compound; system; method; ionization energy [eV]
CdCl2; sheet, two layers, turned 180°, Cl over Cd; DFT-LDA; 7.97